{"compound": "Cu2C2N3H2Cl2", "space_group": "Imma", "method": "r2SCAN", "1s-projected electron count per H site in the occupied bands": 0.7, "occupied H 1s band center relative to the Fermi level [eV]": -8.15, "3p-projected electron count per Cl site in the occupied bands": 5.6, "occupied Cl 3p band center relative to the Fermi level [eV]": -3.66}
{"compound": "Co6OF11", "space_group": "P1", "method": "r2SCAN+U", "3d-projected electron count per Co site in the occupied bands": 7.1, "DOS-weighted average of E − E_VBM over occupied Co 3d states [eV]": -2.64, "2p-projected electron count per O site in the occupied bands": 5.0, "DOS-weighted average of E − E_VBM over occupied O 2p states [eV]": -2.72, "2p-projected electron count per F site in the occupied bands": 5.7, "DOS-weighted average of E − E_VBM over occupied F 2p states [eV]": -4.42}
{"compound": "LaNi6Al6", "space_group": "Immm", "method": "r2SCAN", "3p-projected electron count per Al site in the occupied bands": 2.3, "occupied Al 3p band center relative to the Fermi level [eV]": -3.81}
{"compound": "Ti2CTe", "space_group": "P6_3/mmc", "method": "r2SCAN", "5p-projected electron count per Te site in the occupied bands": 4.4, "occupied Te 5p band center relative to the Fermi level [eV]": -4.32}
{"compound": "Ru4PtGa5", "space_group": "P4/mmm", "method": "r2SCAN", "4d-projected electron count per Ru site in the occupied bands": 7.5, "occupied Ru 4d band center relative to the Fermi level [eV]": -2.11, "5d-projected electron count per Pt site in the occupied bands": 9.0, "occupied Pt 5d band center relative to the Fermi level [eV]": -3.94, "4s-projected electron count per Ga site in the occupied bands": 0.9, "occupied Ga 4s band center relative to the Fermi level [eV]": -7.68}
{"compound": "NaNbSe2", "space_group": "P6_3/mmc", "method": "r2SCAN", "4d-projected electron count per Nb site in the occupied bands": 4.2, "DOS-weighted average of E − E_VBM over occupied Nb 4d states [eV]": -2.92, "4p-projected electron count per Se site in the occupied bands": 4.6, "DOS-weighted average of E − E_VBM over occupied Se 4p states [eV]": -4.04}
{"compound": "Sc4AuAl12", "space_group": "Im-3m", "method": "r2SCAN", "3d-projected electron count per Sc site in the occupied bands": 2.1, "occupied Sc 3d band center relative to the Fermi level [eV]": -2.09, "5d-projected electron count per Au site in the occupied bands": 9.5, "occupied Au 5d band center relative to the Fermi level [eV]": -6.79, "3p-projected electron count per Al site in the occupied bands": 2.3, "occupied Al 3p band center relative to the Fermi level [eV]": -3.84}
{"compound": "Sr3Ga2Sn4", "space_group": "C2/m", "method": "r2SCAN", "5p-projected electron count per Sn site in the occupied bands": 3.2, "occupied Sn 5p band center relative to the Fermi level [eV]": -2.37}
{"compound": "HfNbSn", "space_group": "I4/mmm", "method": "r2SCAN", "5p-projected electron count per Sn site in the occupied bands": 3.0, "occupied Sn 5p band center relative to the Fermi level [eV]": -2.99}
{"compound": "Nb3AsS3", "space_group": "P6_3/m", "method": "r2SCAN", "3p-projected electron count per S site in the occupied bands": 4.4, "occupied S 3p band center relative to the Fermi level [eV]": -4.20}
{"compound": "TaNb2Ga2", "space_group": "P4/mbm", "method": "r2SCAN", "4p-projected electron count per Ga site in the occupied bands": 2.3, "occupied Ga 4p band center relative to the Fermi level [eV]": -2.95}
{"compound": "La5Si3", "space_group": "P63/mcm", "method": "r2SCAN", "5d-projected electron count per La site in the occupied bands": 2.1, "occupied La 5d band center relative to the Fermi level [eV]": -1.67, "4f-projected electron count per La site in the occupied bands": 0.1, "occupied La 4f band center relative to the Fermi level [eV]": -1.18, "3p-projected electron count per Si site in the occupied bands": 3.0, "occupied Si 3p band center relative to the Fermi level [eV]": -1.59}